Calculated properties

According to DFT-r2SCAN, BaSr2V2O8 (space group R-3m) (remark: has imaginary modes; without LO-TO splitting) has a highest optical phonon frequency at Γ of 877 cm-1.
At the DFT-r2SCAN level, LaAgZnAs2 (space group P3m1, #156) (remark: without LO-TO splitting) shows a highest optical phonon frequency at Γ of 187 cm-1.
At the r²SCAN+rVV10 level, C6H5O3PSn (space group Cc, #9) (remark: without LO-TO splitting) shows a highest optical phonon frequency at Γ of 3185 cm-1.
According to r²SCAN+U, LiFeGe2O6 (space group C2/c, #15) (remark: without LO-TO splitting) has a highest optical phonon frequency at Γ of 846 cm-1.
According to r²SCAN+rVV10, Sr2CuO2I2 (space group I4/mmm, #139) (remark: without LO-TO splitting) has a highest optical phonon frequency at Γ of 453 cm-1.
At the DFT-r2SCAN level, BaZnMo2O8 (space group P-3m1, #164) (remark: has imaginary modes; without LO-TO splitting) shows a highest optical phonon frequency at Γ of 959 cm-1.
At the r²SCAN+rVV10 level, 3R-NbSe2 (remark: without LO-TO splitting) shows a highest optical phonon frequency at Γ of 295 cm-1.
According to DFT-r2SCAN, CaPtIn2 (space group Cmcm, #63) (remark: without LO-TO splitting) has a highest optical phonon frequency at Γ of 195 cm-1.
At the DFT-r2SCAN level, Mg2ZrSnO6 (space group R3) (remark: without LO-TO splitting) shows a highest optical phonon frequency at Γ of 723 cm-1.
At the DFT-r2SCAN level, SrPtGeO5 (space group C2/c, #15) (remark: has imaginary modes; without LO-TO splitting) shows a highest optical phonon frequency at Γ of 786 cm-1.
According to DFT-r2SCAN, CaFeOSe (space group Pnma, #62) (remark: without LO-TO splitting) has a highest optical phonon frequency at Γ of 587 cm-1.
At the DFT-r2SCAN level, AgMgRhF6 (space group P-31c) (remark: without LO-TO splitting) shows a highest optical phonon frequency at Γ of 571 cm-1.
According to r²SCAN+rVV10, Ca3EuBr8 (space group R-3m) (remark: without LO-TO splitting) has a highest optical phonon frequency at Γ of 246 cm-1.
According to DFT-r2SCAN, LiSr2ReO6 (space group I4/m) (remark: without LO-TO splitting) has a highest optical phonon frequency at Γ of 836 cm-1.
According to r²SCAN+rVV10, YPO4·2H2O (space group C2/c, #15) (remark: without LO-TO splitting) has a highest optical phonon frequency at Γ of 3395 cm-1.
At the DFT-r2SCAN level, AgSO4·H2O (space group P-1, #2) (remark: without LO-TO splitting) shows a highest optical phonon frequency at Γ of 3367 cm-1.